formula, space group, measured, method, ΔEf [eV atom⁻¹]
Rh2Ga, "Pnma, orthorhombic", -, PBE, -0.4
LiCa2Ir2, "C2/c, monoclinic", -, r2SCAN, -0.3
aluminium oxyfluoride, "Pnma, orthorhombic", -, HSE06, -3.3
K2CoI4, "P2_1/m, monoclinic", -, r2SCAN+rVV10, -1.1
cubic cesium tin(IV) bromide, -, -, HSEsol, -1.4
Sc3P2, "Pnma, orthorhombic", -, r2SCAN, -1.4
Cs2CuP, "Cmcm, orthorhombic", -, PBE, -0.3
TlLuCdTe3, "Cmcm, orthorhombic", -, r2SCAN+rVV10, -0.9
K4Mn3F12, Cmmm, -, r2SCAN+U, -3.0
NaAgH2, "C2/c, monoclinic", -, r2SCAN, 0.0
Ta4NbB4, "Immm, orthorhombic", -, PBE, -0.7
rhodium vanadate, "Cmcm, orthorhombic", -, r2SCAN, -1.8
ordered Rb0.5K0.5VH3, "P-6m2, hexagonal", -, r2SCANh, -0.4
Ag2PaF7, C2/c, -, r2SCAN+rVV10, -3.0
MgHf2O5, "Imm2, orthorhombic", -, HSE06, -3.3
caesium oxide, "P2_1/c, monoclinic", Cs2O (R-3m): formation enthalpy = -81 kcal/mol (298 K), PBE, -0.9